r2SCAN+rVV10 run on Ta3MoSeS7 (space group R3m, #160) finished: occupation n_5d per Ta atom = 3.8, occupation n_4d per Mo atom = 5.2, occupied Mo 4d band centre relative to EF = -3.05 eV, occupation n_4p per Se atom = 4.2, occupied Se 4p band centre relative to EF = -3.39 eV, occupation n_3p per S atom = 4.4
r²SCAN run on HfCrSb4 (space group Cm, #8) finished: occupation n_5p per Sb atom = 3.4, occupied Sb 5p band centre relative to EF = -3.04 eV
r²SCAN run on YRu2Zn2B (space group P4/mmm) finished: occupation n_2p per B atom = 2.4, occupied B 2p band centre relative to EF = -3.50 eV
r²SCAN run on Zr4Co2In4Sn (space group P2/m) finished: occupation n_4d per Zr atom = 3.2, occupied Zr 4d band centre relative to EF = -2.10 eV, occupation n_3d per Co atom = 7.8, occupied Co 3d band centre relative to EF = -2.20 eV, occupation n_5s per In atom = 1.1, occupied In 5s band centre relative to EF = -6.05 eV
r²SCAN run on Ti5Ir6Zn (space group Immm, #71) finished: occupation n_3d per Ti atom = 2.8, occupied Ti 3d band centre relative to EF = -2.99 eV, occupation n_5d per Ir atom = 8.0, occupied Ir 5d band centre relative to EF = -3.54 eV, occupation n_3d per Zn atom = 9.9, occupied Zn 3d band centre relative to EF = -7.45 eV
r²SCAN run on Mn2CoIr9 (space group P4/mmm, #123) finished: occupation n_3d per Mn atom = 5.6, occupied Mn 3d band centre relative to EF = -2.95 eV, occupation n_3d per Co atom = 7.6, occupied Co 3d band centre relative to EF = -2.67 eV, occupation n_5d per Ir atom = 7.9, occupied Ir 5d band centre relative to EF = -3.59 eV
r²SCAN run on Ba(O2)3 (space group C2/c, #15) finished: occupation n_5p per Ba atom = 6.0, DOS-weighted average of E − E_VBM over occupied Ba 5p states = -12.18 eV, occupation n_2p per O atom = 4.0, DOS-weighted average of E − E_VBM over occupied O 2p states = -5.15 eV
r²SCAN run on YNi2RuB (space group P4/mmm) finished: occupation n_2p per B atom = 2.7, occupied B 2p band centre relative to EF = -4.42 eV